First-principles data

rhombohedral Sc(H₂PO₄)₃ (space group #161) was studied in r2SCAN meta-GGA, where its conduction-band effective mass equals 6.60 m_e.
Within r2SCAN meta-GGA, P-phase NaNbO3 (space group Pbcm) is found to have a conduction-band effective mass of 0.64 m_e.
triclinic K₉Y₃Si₁₂O₃₂F₂ (space group #2) was studied in r2SCAN meta-GGA, where its conduction-band effective mass equals 0.53 m_e.
orthorhombic SiH₂S (space group #59) was studied in r²SCAN+rVV10, where its conduction-band effective mass equals 0.66 m_e.
triclinic Bi₁₄O₂₀(SeO₄) (space group #1) was studied in r2SCAN meta-GGA, where its conduction-band effective mass equals 1.50 m_e.
monoclinic Sr₂HoMoO₆ (space group #14) was studied in r²SCAN+U, where its conduction-band effective mass equals 1.20 m_e.
Within r2SCAN meta-GGA, orthorhombic FeGeOSe (space group #29) is found to have a conduction-band effective mass of 2.40 m_e.
Within r²SCAN+rVV10, orthorhombic Rb₂AgBrCl₃ (space group #38) is found to have a conduction-band effective mass of 7.80 m_e.
monoclinic MgMn₄O₈ (space group #6) was studied in r²SCAN+U, where its conduction-band effective mass equals 3.90 m_e.
Within r²SCAN+rVV10, Cs3Ag2PuCl8 (space group C2/m) is found to have a conduction-band effective mass of 27.00 m_e.
Cs2RbIrO4 (space group I-4m2) was studied in r2SCAN meta-GGA, where its conduction-band effective mass equals 2.20 m_e.
Within r2SCAN meta-GGA, monoclinic K₂GaF₅ (space group #12) is found to have a conduction-band effective mass of 0.60 m_e.
Within r2SCAN meta-GGA, tetragonal BaSr₂Ca₂F₁₀ (space group #139) is found to have a conduction-band effective mass of 0.98 m_e.
triclinic C₈H₁₆F₄O₂Te (space group #2) was studied in r²SCAN+rVV10, where its conduction-band effective mass equals 11.00 m_e.
CuBS2 (space group P21) was studied in r2SCAN meta-GGA, where its conduction-band effective mass equals 0.93 m_e.
Within r²SCAN+rVV10, monoclinic BiSe₂ (space group #12) is found to have a conduction-band effective mass of 0.26 m_e.
Within r²SCAN+rVV10, Tl3LaPu2S6 (space group C2/m) is found to have a conduction-band effective mass of 29.00 m_e.
rhombohedral PmAg₂PuO₆ (space group #148) was studied in r2SCAN meta-GGA, where its conduction-band effective mass equals 21.00 m_e.
ilmenite-type ZnMnO₃ was studied in r²SCAN+U, where its conduction-band effective mass equals 2.30 m_e.
NaNi2RuO6 (space group R3) was studied in r²SCAN+U, where its conduction-band effective mass equals 4.40 m_e.
rhombohedral FrK₂Cu₃As₂ (space group #166) was studied in r²SCAN+rVV10, where its conduction-band effective mass equals 0.35 m_e.
orthorhombic MgSi₂B₁₂ (space group #62) was studied in r2SCAN meta-GGA, where its conduction-band effective mass equals 0.73 m_e.
LiTlCaF6 (space group P42nm) was studied in r2SCAN meta-GGA, where its conduction-band effective mass equals 0.89 m_e.
monoclinic K₂Cr₂GeSe₆ (space group #12) was studied in r²SCAN+rVV10, where its conduction-band effective mass equals 1.50 m_e.
monoclinic Rb₂Ag₂SiS₄ (space group #15) was studied in r²SCAN+rVV10, where its conduction-band effective mass equals 0.37 m_e.
Within r²SCAN+U+rVV10, triclinic HgMoCl₆ (space group #2) is found to have a conduction-band effective mass of 36.00 m_e.
trigonal ErLu₂N₃ (space group #164) was studied in r2SCAN meta-GGA, where its conduction-band effective mass equals 0.18 m_e.
Within r2SCAN meta-GGA, orthorhombic Na₂PtO₂ (space group #71) is found to have a conduction-band effective mass of 0.99 m_e.
triclinic AgRuH₂Cl₈ (space group #2) was studied in r²SCAN+rVV10, where its conduction-band effective mass equals 3.90 m_e.
Within r²SCAN+rVV10, triclinic C₁₈H₃₀CoN₈O₁₀ (space group #2) is found to have a conduction-band effective mass of 20.00 m_e.
monoclinic NaGeSbO₅ (space group #15) was studied in r2SCAN meta-GGA, where its conduction-band effective mass equals 0.38 m_e.
monoclinic CaB₅O₈(OH)·H₂O (space group #14) was studied in r²SCAN+rVV10, where its conduction-band effective mass equals 0.74 m_e.